β-Ga2O3 (space group C2/m) doped with 6.3×10²⁰ cm⁻³ As substituting for 1.67% of the Ga (r2SCAN cell dimensions of the dopant-free crystal, periodic neutral dopants on 6-coordinate sites with O ligands, local point group m, spin-orbit effects excluded) was studied in TASK on r²SCAN geometries (remark: not checked against measurements), where its theoretical host bandgap before doping equals 4.060 eV.